DFT results

[HSE06-D3//r²SCAN+rVV10] ZrCl4 adsorbed on AlN(10-10), with one F on each top Al and one H on each top N, coverage 1.08 per nm², intact (remark: not checked against measurements): adsorption energy (negative if bound) = -1.51 eV
[LAK on r²SCAN geometries] InGaZnO4 (R3m) with Sb on 11.1% of the Zn sites (1.4×10²¹ cm⁻³), crystal with Ga and Zn in separate layers, periodic array of neutral dopants, at the undoped r2SCAN lattice, site symmetry m, no spin-orbit coupling (remark: not checked against measurements; another form is close in energy, and other methods may prefer it): ratio of doped to pristine band group velocity at the Fermi level, with supercell folding corrected for = 0.90, fraction of spectral weight remaining in the unfolded band at the Fermi surface (FS) = 81 %, antimony admixture in the band at the Fermi energy = 3.9 %, projection of the pristine host band onto the atom the dopant replaces, at the Fermi surface = 0.9 %
[r²SCAN molecular dynamics] initially bare Al(110), then modified (added Cl: 1.1 per nm²), recoil ejection of AlCl from the surface, kick along the outward normal to the group fragment of 1 Al and 1 Cl as a whole, which has 7 Al-Al bonds to the surface and whose Al lies 2.15 Å below the highest atom, 0.90 nm² cell at 0 K, one trajectory after a recoil of 2.704 eV: largest displacement in the slab (as the fragment of 1 Al and 1 Cl comes clear) = 0.15 Å
[r²SCAN+rVV10] (0001) face of beta-Si₃N₄ carrying 6.0 NH₂ and 6.0 NH groups per square nanometer, etch step (*N)GeF3 + HF(g) → *NH + GeF4(g) (HF breaking the last Ge-N back bond; once the site has reacted with 2 HF; Ge in place of the reacting Si atom; the site also has a dative bond to *NH; the site also has a dative bond to *NH2), A_cell = 1.50 nm² (remark: other bonds change too; the reference surface relaxed to a lower form): E_HOMO − E_vac of the slab (after the step, any gaseous product desorbed) = -4.27 eV, vacuum-aligned lowest unoccupied level of the product slab, free of gaseous products = -0.55 eV, change in outward dipole moment per cell after the reaction step and removal of any gaseous product, relative to the surface before the step = 0.83 e Å
[r²SCAN] amorphous In-Ga-Zn oxide (In:Ga:Zn = 4:1:1), In atom (bonded to 5 O; to 6 O without the defect; 2.29 Å from the defect) at an O vacancy (charge +2; the missing O was bonded to 3 In and 2 Zn; nearest metals In at 2.3 Å, Zn at 2.5 Å, In at 2.5 Å, Zn at 2.5 Å and In at 2.6 Å) (remark: such values missed their lab check, which had only other elements; a learned potential made the glass; includes a lasting rearrangement of the glass): ¹¹⁵In NQCC (C_Q) = 187 MHz, asymmetry ηQ of the quadrupole coupling tensor = 0.08
[RPBE on r²SCAN geometries] Ni2Al3 in P-3m1, Pt on Al's site, the lowest of the inequivalent sites, rich limits set by the pure elements or spontaneous vacancies, ignoring other compounds (remark: not checked against measurements): dissolution energy of Pt from bulk Pt (Ni-rich) = -0.58 eV, dissolution energy of Pt from bulk Pt (Al-rich) = 0.41 eV
[r²SCAN] monoclinic ZrO₂, substitutional arsenic impurity at the oxygen site (As_O), O site surrounded by 3 Zr atoms averaging 2.09 Å away, m_tot(q = +5) = 0 μB, m_tot(q = +4) = 1 μB, q = +4 not in its ground-state configuration (remark: it has rearranged away from the named sites; one charge is never the lowest (negative U); this method missed its lab check): (+5/+4) charge transition level above the VBM = 2.03 eV, (+5/+4) charge transition level below the CBM = 2.12 eV
[r²SCAN] interstitial oxygen close to the interface of amorphous Al₂O₃ with the (001) face of In₂O₃ in the bixbyite structure, 2.7 Å into the amorphous Al2O3 from interface 2, bonded to 1 Al + 1 In + 1 O at charge +2, bonded to 3 Al at charge -2, Fermi level at the VBM of bixbyite In2O3, against O2 molecules (remark: one site in one model; the defect moves or rebonds away from this site; its depth differs with its charge; not checked against measurements): formation energy (q = -1) = 2.60 eV